Calculated properties

Within RPBE on r2SCAN+rVV10 geometries, a shorted FeCAP made of (001)-oriented Pca21 Hf0.5Zr0.5O2 and (111)-oriented, tantalum-terminated TaN electrodes (8 cation planes thick, ordered alloy, rock-salt TaN strained to fit the film, abrupt single-domain model, polarization counted from cubic fluorite, with 1 O added for each outermost cation at its top interface, polarized toward the top interface) (remark: not checked against measurements; an electrode reconstructed; an electrode reconstructed in the reference capacitor) is found to have a ΔΦ_Bn (top interface, vs. stoichiometric interface) of -1.04 eV.
Within RPBE on r2SCAN+rVV10 geometries, a short-circuited metal-insulator-metal stack (metal: Pt(111), insulator: wurtzite AlN(0001)) (8 cation planes thick, fcc Pt strained to fit the film, abrupt single-domain model, with 1/3 N added for each outermost cation at its top interface, polarized toward the top interface) (remark: not checked against measurements; an electrode reconstructed; an electrode reconstructed in the reference capacitor) is found to have a ΔΦ_Bn (top interface, vs. stoichiometric interface) of -0.40 eV.
a shorted FeCAP made of (001)-oriented Pca21 ZrO2 and (111)-oriented, titanium-terminated TiN electrodes (8 cation planes thick, rock-salt TiN strained to fit the film, abrupt single-domain model, polarization counted from cubic fluorite, with 1/2 O removed and 1/2 F added for each outermost cation at its top interface, polarized toward the top interface) was studied in LDA on r2SCAN+rVV10 geometries (remark: not checked against measurements; a band edge is near the Fermi level in r2SCAN+rVV10, so carriers may spill into the film in the reference capacitor; electrons in the film probably pin an interface's barrier in the reference capacitor), where its ΔΦ_Bn (top interface, vs. stoichiometric interface) equals 0.32 eV.
Within LDA on r2SCAN+rVV10 geometries, a shorted FeCAP made of (001)-oriented Pca21 Hf0.5Zr0.5O2 and (111)-oriented, titanium-terminated TiN electrodes (8 cation planes across the film, ordered alloy, misfit taken up by straining the rock-salt TiN, abrupt single-domain approximation, P measured from cubic fluorite, 1/2 F inserted per terminal cation at the top interface, upward polarization) (remark: not checked against measurements; sensitive to spin; the reference film became distorted at an interface) is found to have a ΔΦ_Bn (top interface, vs. stoichiometric interface) of 0.35 eV.
a shorted capacitor of polar (Pca21) Hf0.5Zr0.5O2 (111) between Ru(0001) electrodes (6 cation planes thick, ordered alloy, hcp Ru strained to fit the film, abrupt single-domain model, polarization counted from cubic fluorite, with Hf in place of all the outermost cations at its top interface, polarized toward the top interface) was studied in r2SCAN+rVV10 (remark: not checked against measurements), where its ΔΦ_Bn (top interface, vs. stoichiometric interface) equals -0.10 eV.
Within TASK on r2SCAN+rVV10 geometries, a ferroelectric o-phase (Pca21) ZrO2 (001) layer between two grounded Mo (110) contacts (8 cation planes thick, bcc Mo strained to fit the film, abrupt single-domain model, polarization counted from cubic fluorite, with 1/2 O removed and 1/2 F added for each outermost cation at its top interface, polarized away from the top interface) (remark: not checked against measurements) is found to have a ΔΦ_Bn (top interface, vs. stoichiometric interface) of -0.05 eV.
a polar orthorhombic Hf0.5Zr0.5O2(111) thin film (space group Pca2_1) with iridium (111) top and bottom electrodes shorted together (6 cation planes thick, ordered alloy, fcc Ir strained to fit the film, abrupt single-domain model, polarization counted from cubic fluorite, with 1 O added for each outermost cation at its top interface, polarized away from the top interface) was studied in RPBE on r2SCAN+rVV10 geometries (remark: not checked against measurements), where its ΔΦ_Bn (top interface, vs. stoichiometric interface) equals 1.01 eV.
Within TASK on r2SCAN+rVV10 geometries, a shorted capacitor of wurtzite Al0.67Sc0.33N (0001) between Ti-ended TiN(111) electrodes (8 cation planes thick, ordered alloy with zigzag chains of the rarer cation, rock-salt TiN strained to fit the film, single domain, with Y in place of all the outermost cations at its top interface, polarized toward the top interface) (remark: not checked against measurements; the electrode is strained by up to 5.6%; an interface reacted) is found to have a ΔΦ_Bn (top interface, vs. stoichiometric interface) of -0.80 eV.
a shorted capacitor of polar (Pca21) Hf0.5Zr0.5O2 (111) between Pt(111) electrodes (6 cation planes thick, ordered alloy, fcc Pt strained to fit the film, abrupt single-domain model, polarization counted from cubic fluorite, with 1/2 O added for each outermost cation at its top interface, polarized toward the top interface) was studied in r2SCAN+rVV10 (remark: not checked against measurements; an electrode reconstructed; the film became distorted at an interface; an electrode reconstructed in the reference capacitor), where its ΔΦ_Bn (top interface, vs. stoichiometric interface) equals 1.18 eV.
Within PBEsol on r2SCAN+rVV10 geometries, a shorted Hf0.5Zr0.5O2 FeCAP (Pca21 phase, (001) orientation) with RuAl(110) on both sides (8 cation planes thick, ordered alloy, CsCl-type RuAl strained to fit the film, abrupt single-domain model, polarization counted from cubic fluorite, with 1/2 O removed and 1/2 F added for each outermost cation at its top interface, polarized toward the top interface) (remark: not checked against measurements) is found to have a ΔΦ_Bn (top interface, vs. stoichiometric interface) of 0.52 eV.
Within r2SCAN+rVV10, a shorted capacitor of polar (Pca21) Hf0.5Zr0.5O2 (001) between O-ended IrO2(100) electrodes (8 cation planes thick, ordered alloy, rutile IrO2 strained to fit the film, abrupt single-domain model, polarization counted from cubic fluorite, with 1/2 O removed for each outermost cation at its top interface, polarized toward the top interface) (remark: not checked against measurements; an electrode reconstructed; the film became distorted at an interface; the reference film became distorted at an interface) is found to have a ΔΦ_Bn (top interface, vs. stoichiometric interface) of -0.02 eV.
a ferroelectric o-phase (Pca21) Hf0.5Zr0.5O2 (001) layer between two grounded W (110) contacts (8-cation-layer monodomain film, cation-ordered, sharp interfaces, bcc W electrodes strained to the film lattice, 1/2 excess O per terminal cation at the top interface, P referenced to cubic fluorite and directed toward the top electrode) was studied in PBEsol on r2SCAN+rVV10 geometries (remark: not checked against measurements), where its ΔΦ_Bn (top interface, vs. stoichiometric interface) equals -0.51 eV.
a shorted capacitor of polar (Pca21) Hf0.5Zr0.5O2 (001) between Si-ended CoSi2(001) electrodes (8 cation planes thick, ordered alloy, fluorite-type CoSi2 strained to fit the film, abrupt single-domain model, polarization counted from cubic fluorite, with 1/2 F added for each outermost cation at its top interface, polarized away from the top interface) was studied in PBEsol on r2SCAN+rVV10 geometries (remark: not checked against measurements; the electrode is strained by up to 5.1%; an electrode reconstructed), where its ΔΦ_Bn (top interface, vs. stoichiometric interface) equals -0.02 eV.